## Zr2TiSiO8 [I-4m2], +2% biaxial strain in the (001) plane
MACE-MPA-0 (machine-learned potential) results
strain energy: 8.891 meV per atom
average in-plane stress (tensile positive): 5.656 GPa

## B4 MgO
PBEsol results
energy relative to the rock-salt phase: 114.9 meV per atom

## orthorhombic ordered Hf0.5Ti0.5Ge [Cmmm, #65]
PET-MAD-S 1.6 (machine-learned potential) results
volume: 17.1 A^3/atom

## zinc-blende MgSe [F-43m]
MACE-MPA-0+D3(BJ) (machine-learned potential) results
G_Hill: 17.67 GPa
Hill-averaged Young's modulus: 47.68 GPa
C11: 65.64 GPa
C12: 46.08 GPa
C44: 26.25 GPa
νH: 0.349

## Sr2TiSnO6 [P4/mmm]
PBE results
volume: 13.1 A^3/atom

## trigonal ordered Hg0.5Cd0.5Se [P3m1, #156]
WC results
calculated electronic band gap: 0.00 eV

## monoclinic Ge2Sc2S2Te3 [Cm, #8], external pressure of 1.5 GPa
r2SCAN results
conduction-band effective mass: 0.55 m_0

## MgZnAl4O8 [F-43m]
PBE+D4 results
orientationally averaged effective hole mass (harmonic average): 1.087 m_0

## δ-TaN [Fm-3m, #225]
LDA results
mean Fermi speed: 10.54 10⁵ m/s

## tetragonal NbBa2ScO6 [P4/mmm, #123]
PBE results
remark: doubtful
conduction-band effective mass: 0.45 m_0

## Sc3BN4 [P21/m]
PET-OMat-S (machine-learned potential) results
ΔEf: -1.43 eV per atom

## Heusler Co2MnSb [Fm-3m]
PBE results
mean Fermi speed: 5.263 10⁵ m/s
maximum atom-resolved spin moment: 3.474 Bohr magnetons

## orthorhombic ordered Ge0.5Si0.5O2 [Cmmm, #65], (001) biaxial strain, ε = +1%
PBEsol results
volume: 8.7 A^3/atom

## La-123 (Cu3LaBa2O7), (001) biaxial strain, ε = -2%
WC results
near-Fermi-level density of states (DOS, window half-width ≈ 0.4 eV): 0.449 states/eV per atom

## orthorhombic ordered AlP0.75As0.25 [Amm2, #38]
PBEsol results
ΔEf: -0.53 eV per atom

## GaAlP2 [P-4m2], +1% biaxial strain in the (001) plane
revPBE results
orientationally averaged effective hole mass (harmonic average): 0.291 m_0